Computed values

formula  space group  functional  result  experiment
Co<sub>3</sub>Au  Pbcm  r²SCAN  density 12.50 g/cm³; energy above competing phases 33 meV/atom; cohesive energy 4.37 eV/atom; states at Fermi level 0.63 per eV per atom  -
cubic yttrium(III) oxide  Ia-3  r²SCAN  density 5.02 g/cm³; energy above competing phases -550 meV/atom; cohesive energy 7.22 eV/atom  density 5 g/cm³ (cubic, theoretical density, X-ray and pycnometer), cohesive energy 7.2726 eV per atom (cubic, 0 K)
KBa5Hf4RuTcO18  P2/m  r²SCAN  density 7.68 g/cm³; energy above competing phases 5 meV/atom; cohesive energy 6.42 eV/atom  -
Ni<sub>8</sub>Pd  I4/mmm  r²SCAN  density 9.61 g/cm³; energy above competing phases 23 meV/atom; cohesive energy 4.57 eV/atom; states at Fermi level 1.18 per eV per atom  -